Computed values

Ag2BeSiSe4 (I-4) by r2SCAN+rVV10 → net moment 0.00 μB/atom